DFT results

[scalar-relativistic ωB97M-V] pair of neutral Tc and Te atoms in vacuum, lowest electronic state found, relative to the separate atoms (remark: not checked against measurements): interaction potential at an internuclear distance of 0.35 Å = 8621.0 eV, interaction potential at an internuclear distance of 0.4 Å = 5932.1 eV, interaction potential at an internuclear distance of 0.45 Å = 4272.4 eV, interaction potential at an internuclear distance of 0.5 Å = 3179.1 eV, interaction potential at an internuclear distance of 0.6 Å = 1823.5 eV, interaction potential at an internuclear distance of 0.7 Å = 1051.0 eV
[scalar-relativistic r²SCAN] an isolated pair of neutral Cu and Zr atoms, lowest electronic state found, relative to the separate atoms (remark: not checked against measurements): interaction potential at an internuclear distance of 0.25 Å = 11717.6 eV, interaction potential at an internuclear distance of 0.3 Å = 7531.5 eV, interaction potential at an internuclear distance of 0.35 Å = 5041.8 eV, interaction potential at an internuclear distance of 0.4 Å = 3515.2 eV, interaction potential at an internuclear distance of 0.45 Å = 2502.8 eV, interaction potential at an internuclear distance of 0.5 Å = 1828.2 eV
[scalar-relativistic CCSD(T)] an isolated pair of neutral Sr and In atoms, lowest electronic state found, relative to the separate atoms (remark: not checked against measurements): interaction potential at an internuclear distance of 0.4 Å = 5267.9 eV, interaction potential at an internuclear distance of 0.45 Å = 3721.0 eV, interaction potential at an internuclear distance of 0.5 Å = 2716.7 eV, interaction potential at an internuclear distance of 0.6 Å = 1563.6 eV, interaction potential at an internuclear distance of 0.7 Å = 944.8 eV, interaction potential at an internuclear distance of 0.8 Å = 571.1 eV
[scalar-relativistic LDA] pair of neutral Fe and Ni atoms in vacuum, lowest electronic state found, relative to the separate atoms (remark: not checked against measurements): interaction potential at an internuclear distance of 2 Å = -3.842 eV
[scalar-relativistic ωB97M-V] an isolated pair of neutral He and Ge atoms, lowest electronic state found, relative to the separate atoms (remark: not checked against measurements): interaction potential at an internuclear distance of 0.7 Å = 54.58 eV, interaction potential at an internuclear distance of 0.8 Å = 33.21 eV, interaction potential at an internuclear distance of 0.9 Å = 20.43 eV, interaction potential at an internuclear distance of 1 Å = 12.77 eV, interaction potential at an internuclear distance of 1.1 Å = 8.123 eV, interaction potential at an internuclear distance of 1.2 Å = 5.270 eV
[scalar-relativistic CCSD(T)] pair of neutral Cl and W atoms in vacuum, lowest electronic state found, relative to the separate atoms (remark: not checked against measurements; lacks spin-orbit coupling, which matters here): interaction potential at an internuclear distance of 1.6 Å = 5.635 eV, interaction potential at an internuclear distance of 1.8 Å = -0.716 eV, interaction potential at an internuclear distance of 2 Å = -3.246 eV
[scalar-relativistic r²SCAN] an isolated pair of neutral P and Pd atoms, lowest electronic state found, relative to the separate atoms (remark: not checked against measurements): interaction potential at an internuclear distance of 0.25 Å = 7485.8 eV, interaction potential at an internuclear distance of 0.3 Å = 4951.1 eV, interaction potential at an internuclear distance of 0.35 Å = 3448.0 eV, interaction potential at an internuclear distance of 0.4 Å = 2425.6 eV, interaction potential at an internuclear distance of 0.45 Å = 1733.7 eV, interaction potential at an internuclear distance of 0.5 Å = 1271.0 eV
[scalar-relativistic Hartree-Fock] an isolated pair of neutral Ca and La atoms, lowest electronic state found, relative to the separate atoms (remark: not checked against measurements): interaction potential at an internuclear distance of 0.6 Å = 1054.2 eV, interaction potential at an internuclear distance of 0.7 Å = 633.7 eV, interaction potential at an internuclear distance of 0.8 Å = 409.1 eV, interaction potential at an internuclear distance of 0.9 Å = 277.8 eV, interaction potential at an internuclear distance of 1 Å = 191.2 eV, interaction potential at an internuclear distance of 1.1 Å = 130.1 eV
[scalar-relativistic MP2] an isolated pair of neutral Sr and Y atoms, lowest electronic state found, relative to the separate atoms (remark: not checked against measurements): interaction potential at an internuclear distance of 1 Å = 208.0 eV, interaction potential at an internuclear distance of 1.1 Å = 141.3 eV, interaction potential at an internuclear distance of 1.2 Å = 96.85 eV, interaction potential at an internuclear distance of 1.3 Å = 66.75 eV, interaction potential at an internuclear distance of 1.4 Å = 46.47 eV, interaction potential at an internuclear distance of 1.5 Å = 32.55 eV
[scalar-relativistic r²SCAN] pair of neutral Zr and Mo atoms in vacuum, lowest electronic state found, relative to the separate atoms (remark: not checked against measurements): interaction potential at an internuclear distance of 0.7 Å = 822.7 eV, interaction potential at an internuclear distance of 0.8 Å = 503.9 eV, interaction potential at an internuclear distance of 0.9 Å = 305.6 eV
[scalar-relativistic MP2] pair of neutral Xe and Cs atoms in vacuum, lowest electronic state found, relative to the separate atoms (remark: not checked against measurements): interaction potential at an internuclear distance of 2.6 Å = 3.114 eV, interaction potential at an internuclear distance of 2.8 Å = 1.707 eV, interaction potential at an internuclear distance of 3 Å = 0.922 eV, interaction potential at an internuclear distance of 3.25 Å = 0.421 eV, interaction potential at an internuclear distance of 3.5 Å = 0.193 eV, interaction potential at an internuclear distance of 3.75 Å = 0.092 eV
[scalar-relativistic LDA] an isolated pair of neutral Zr atoms, lowest electronic state found, relative to the separate atoms (remark: not checked against measurements): interaction potential at an internuclear distance of 0.3 Å = 9800.5 eV, interaction potential at an internuclear distance of 0.4 Å = 4652.2 eV, interaction potential at an internuclear distance of 0.45 Å = 3331.0 eV, interaction potential at an internuclear distance of 0.5 Å = 2375.0 eV, interaction potential at an internuclear distance of 0.6 Å = 1304.6 eV, interaction potential at an internuclear distance of 0.7 Å = 780.6 eV
[scalar-relativistic Hartree-Fock] pair of neutral Te and Ir atoms in vacuum, lowest electronic state found, relative to the separate atoms (remark: not checked against measurements; lacks spin-orbit coupling, which matters here): interaction potential at an internuclear distance of 2 Å = 2.180 eV, interaction potential at an internuclear distance of 2.2 Å = -0.119 eV
[scalar-relativistic PBE0] pair of neutral S and Kr atoms in vacuum, lowest electronic state found, relative to the separate atoms (remark: not checked against measurements): interaction potential at an internuclear distance of 1.1 Å = 77.50 eV, interaction potential at an internuclear distance of 1.2 Å = 50.69 eV, interaction potential at an internuclear distance of 1.3 Å = 32.87 eV, interaction potential at an internuclear distance of 1.4 Å = 21.17 eV, interaction potential at an internuclear distance of 1.5 Å = 13.58 eV, interaction potential at an internuclear distance of 1.6 Å = 8.681 eV
[scalar-relativistic CCSD(T)] an isolated pair of neutral C and Ca atoms, lowest electronic state found, relative to the separate atoms (remark: not checked against measurements): interaction potential at an internuclear distance of 0.35 Å = 813.3 eV, interaction potential at an internuclear distance of 0.4 Å = 587.0 eV, interaction potential at an internuclear distance of 0.45 Å = 438.9 eV, interaction potential at an internuclear distance of 0.5 Å = 336.6 eV, interaction potential at an internuclear distance of 0.6 Å = 201.8 eV, interaction potential at an internuclear distance of 0.7 Å = 117.8 eV
[scalar-relativistic LDA] pair of neutral Ni and Pd atoms in vacuum, lowest electronic state found, relative to the separate atoms (remark: not checked against measurements): interaction potential at an internuclear distance of 0.3 Å = 8155.7 eV, interaction potential at an internuclear distance of 0.35 Å = 5475.7 eV, interaction potential at an internuclear distance of 0.4 Å = 3793.8 eV, interaction potential at an internuclear distance of 0.45 Å = 2718.6 eV, interaction potential at an internuclear distance of 0.5 Å = 1991.7 eV, interaction potential at an internuclear distance of 0.6 Å = 1038.7 eV
[scalar-relativistic PBE0] an isolated pair of neutral F and Ni atoms, lowest electronic state found, relative to the separate atoms (remark: not checked against measurements): interaction potential at an internuclear distance of 1.5 Å = -3.342 eV
[scalar-relativistic r²SCAN] pair of neutral O and V atoms in vacuum, lowest electronic state found, relative to the separate atoms (remark: not checked against measurements): interaction potential at an internuclear distance of 0.125 Å = 9191.8 eV, interaction potential at an internuclear distance of 0.15 Å = 6714.7 eV, interaction potential at an internuclear distance of 0.2 Å = 3869.8 eV, interaction potential at an internuclear distance of 0.25 Å = 2400.4 eV, interaction potential at an internuclear distance of 0.3 Å = 1586.3 eV, interaction potential at an internuclear distance of 0.35 Å = 1106.4 eV
[scalar-relativistic PBE0] pair of neutral Cs and Ir atoms in vacuum, lowest electronic state found, relative to the separate atoms (remark: not checked against measurements): interaction potential at an internuclear distance of 0.9 Å = 533.4 eV, interaction potential at an internuclear distance of 1 Å = 335.6 eV, interaction potential at an internuclear distance of 1.1 Å = 211.5 eV
[scalar-relativistic ωB97M-V] pair of neutral Cr and Ag atoms in vacuum, lowest electronic state found, relative to the separate atoms (remark: not checked against measurements): interaction potential at an internuclear distance of 0.6 Å = 1017.5 eV, interaction potential at an internuclear distance of 0.7 Å = 564.2 eV, interaction potential at an internuclear distance of 0.8 Å = 329.5 eV, interaction potential at an internuclear distance of 0.9 Å = 201.7 eV, interaction potential at an internuclear distance of 1 Å = 127.6 eV, interaction potential at an internuclear distance of 1.1 Å = 82.45 eV
[scalar-relativistic ωB97M-V] an isolated pair of neutral Xe and La atoms, lowest electronic state found, relative to the separate atoms (remark: not checked against measurements): interaction potential at an internuclear distance of 1.4 Å = 91.05 eV, interaction potential at an internuclear distance of 1.5 Å = 66.76 eV, interaction potential at an internuclear distance of 1.6 Å = 48.32 eV, interaction potential at an internuclear distance of 1.8 Å = 24.87 eV, interaction potential at an internuclear distance of 2 Å = 12.85 eV, interaction potential at an internuclear distance of 2.2 Å = 6.643 eV
[scalar-relativistic r²SCAN] pair of neutral Sc and Br atoms in vacuum, lowest electronic state found, relative to the separate atoms (remark: not checked against measurements): interaction potential at an internuclear distance of 0.6 Å = 729.9 eV, interaction potential at an internuclear distance of 0.7 Å = 450.4 eV, interaction potential at an internuclear distance of 0.8 Å = 291.0 eV, interaction potential at an internuclear distance of 0.9 Å = 190.0 eV, interaction potential at an internuclear distance of 1 Å = 123.4 eV, interaction potential at an internuclear distance of 1.1 Å = 81.00 eV
[scalar-relativistic PBE0] an isolated pair of neutral Cr and Au atoms, lowest electronic state found, relative to the separate atoms (remark: not checked against measurements): interaction potential at an internuclear distance of 0.3 Å = 10466.4 eV, interaction potential at an internuclear distance of 0.35 Å = 6965.2 eV, interaction potential at an internuclear distance of 0.4 Å = 4739.4 eV, interaction potential at an internuclear distance of 0.45 Å = 3327.3 eV, interaction potential at an internuclear distance of 0.5 Å = 2404.2 eV, interaction potential at an internuclear distance of 0.6 Å = 1319.1 eV
[scalar-relativistic MP2] an isolated pair of neutral Ag and Os atoms, lowest electronic state found, relative to the separate atoms (remark: not checked against measurements): interaction potential at an internuclear distance of 0.4 Å = 7981.0 eV, interaction potential at an internuclear distance of 1 Å = 260.5 eV
[scalar-relativistic CCSD(T)] pair of neutral Mo and Tl atoms in vacuum, lowest electronic state found, relative to the separate atoms (remark: not checked against measurements; lacks spin-orbit coupling, which matters here): interaction potential at an internuclear distance of 1.8 Å = 11.27 eV, interaction potential at an internuclear distance of 2 Å = 4.682 eV, interaction potential at an internuclear distance of 2.2 Å = 1.478 eV, interaction potential at an internuclear distance of 2.4 Å = 0.008 eV, interaction potential at an internuclear distance of 2.6 Å = -0.787 eV
[scalar-relativistic ωB97M-V] pair of neutral Al and Hf atoms in vacuum, lowest electronic state found, relative to the separate atoms (remark: not checked against measurements; lacks spin-orbit coupling, which matters here): interaction potential at an internuclear distance of 1.5 Å = 14.29 eV, interaction potential at an internuclear distance of 1.6 Å = 9.526 eV, interaction potential at an internuclear distance of 1.8 Å = 4.036 eV, interaction potential at an internuclear distance of 2 Å = 1.276 eV, interaction potential at an internuclear distance of 2.2 Å = -0.472 eV, interaction potential at an internuclear distance of 2.4 Å = -1.327 eV
[scalar-relativistic Hartree-Fock] an isolated pair of neutral Cu and Sb atoms, lowest electronic state found, relative to the separate atoms (remark: not checked against measurements): interaction potential at an internuclear distance of 0.3 Å = 9129.9 eV, interaction potential at an internuclear distance of 0.35 Å = 6130.8 eV, interaction potential at an internuclear distance of 0.4 Å = 4299.0 eV, interaction potential at an internuclear distance of 0.45 Å = 3076.0 eV, interaction potential at an internuclear distance of 0.5 Å = 2188.0 eV, interaction potential at an internuclear distance of 0.6 Å = 1174.6 eV
[scalar-relativistic CCSD(T)] pair of neutral Si and Os atoms in vacuum, lowest electronic state found, relative to the separate atoms (remark: not checked against measurements; lacks spin-orbit coupling, which matters here): interaction potential at an internuclear distance of 0.9 Å = 187.8 eV, interaction potential at an internuclear distance of 1 Å = 116.5 eV, interaction potential at an internuclear distance of 1.1 Å = 72.42 eV, interaction potential at an internuclear distance of 1.2 Å = 44.99 eV, interaction potential at an internuclear distance of 1.3 Å = 27.99 eV, interaction potential at an internuclear distance of 1.4 Å = 16.34 eV
[scalar-relativistic LDA] pair of neutral As and Y atoms in vacuum, lowest electronic state found, relative to the separate atoms (remark: not checked against measurements): interaction potential at an internuclear distance of 1.3 Å = 43.98 eV, interaction potential at an internuclear distance of 1.4 Å = 28.31 eV, interaction potential at an internuclear distance of 1.5 Å = 18.04 eV, interaction potential at an internuclear distance of 1.6 Å = 10.70 eV, interaction potential at an internuclear distance of 1.8 Å = 2.316 eV, interaction potential at an internuclear distance of 2 Å = -1.941 eV
[scalar-relativistic MP2] pair of neutral Ga and Mo atoms in vacuum, lowest electronic state found, relative to the separate atoms (remark: not checked against measurements): interaction potential at an internuclear distance of 1 Å = 141.3 eV, interaction potential at an internuclear distance of 1.1 Å = 90.93 eV, interaction potential at an internuclear distance of 1.2 Å = 58.89 eV, interaction potential at an internuclear distance of 1.3 Å = 38.47 eV, interaction potential at an internuclear distance of 1.4 Å = 24.55 eV, interaction potential at an internuclear distance of 1.5 Å = 15.67 eV
[scalar-relativistic r²SCAN] pair of neutral Y and Mo atoms in vacuum, lowest electronic state found, relative to the separate atoms (remark: not checked against measurements): interaction potential at an internuclear distance of 0.7 Å = 805.1 eV, interaction potential at an internuclear distance of 0.8 Å = 499.3 eV, interaction potential at an internuclear distance of 0.9 Å = 309.7 eV, interaction potential at an internuclear distance of 1 Å = 192.3 eV, interaction potential at an internuclear distance of 1.1 Å = 119.7 eV, interaction potential at an internuclear distance of 1.2 Å = 74.83 eV
[scalar-relativistic ωB97M-V] pair of neutral Cd and Ta atoms in vacuum, lowest electronic state found, relative to the separate atoms (remark: not checked against measurements): interaction potential at an internuclear distance of 0.4 Å = 7840.9 eV, interaction potential at an internuclear distance of 0.45 Å = 5408.2 eV, interaction potential at an internuclear distance of 0.5 Å = 3822.6 eV, interaction potential at an internuclear distance of 0.6 Å = 2064.2 eV, interaction potential at an internuclear distance of 0.7 Å = 1181.3 eV, interaction potential at an internuclear distance of 0.8 Å = 691.6 eV